Calculated properties

Within r²SCAN+rVV10, Ca2YO3 (I4/mmm) is found to have an E_f of -3.20 eV atom⁻¹.